With r2SCAN, we obtain for rhombohedral Co2NiGa3 [No. 160] a volume of 13.0 Å³ per atom.